DFT-HSE06 run on Ag2AsOF5 [Imm2] finished: electron effective mass = 0.55 mₑ
PET-OMat-S (machine-learned potential) run on AlCuAg2 [P2/m] (remark: without LO-TO splitting) finished: maximum zone-center phonon frequency (no LO-TO splitting) = 255 cm⁻¹
DFT-PBEsol run on NaCP [Cc] finished: electron effective mass = 0.49 mₑ
MACE-MPA-0 (machine-learned potential) run on NbSi3C4 [P3m1] finished: VRH shear modulus G = 92.57 GPa, E_VRH = 235.3 GPa, elastic stiffness coefficient c11 = 321.5 GPa, elastic stiffness coefficient c12 = 110.8 GPa, elastic stiffness coefficient c13 = 88.56 GPa, elastic stiffness coefficient c33 = 321.6 GPa